r²SCAN run on ZrGe2S2O4 (P1) (remark: doubtful) finished: mean distance from the Zr site to its 2 nearest neighbours = 1.937 Å